Simulation summary

Calculations on the gas-phase oxidative addition Co(CO)3 + SiH2Cl2 → Co(SiH2Cl)Cl(CO)3 with ωB97X-D3(BJ) yield a Hirshfeld partial charge on Co in the reaction product of -0.02 e.

Calculations on the gas-phase insertion Co(tmeda)Cl2 + SiH2 → Co(SiH2Cl)(tmeda)Cl (tmeda: tetramethylethylenediamine) with ωB97X-D3(BJ) yield a Hirshfeld partial charge on Co in the reaction product of 0.18 e and a Hirshfeld partial charge on Si in the reaction product of 0.10 e.